DFT results

Crystal, System, Method, "Fermi level at 300 K, below the conduction-band bottom [eV]", Share of the dopant's charge that native defects cancel [%]
2H-AlN, "density: 18, kelvin: 300, masses: electron 0.31 hole 1.78", the equilibrium of donors and electrons, 0.32, 0.0